First-principles data

Sb_2 supported on non-terminated Si(100) with a p(2×2) buckled-dimer structure, lowest form found, unreacted with the surface / GGA-PBEsol (remark: the same calculation in r2SCAN+rVV10 missed its lab check) / E$_b$/n relative to isolated gas-phase atoms (positive = bound): 3.95 eV
a 6-atom Sn cluster on a free monolayer of MoS2, with one top S in 16 missing, lowest form found, unreacted with the surface / rev-vdW-DF2 (remark: the same calculation in r2SCAN+rVV10 missed its lab check; the program warned about an electronic state) / E$_b$/n relative to isolated gas-phase atoms (positive = bound): 2.99 eV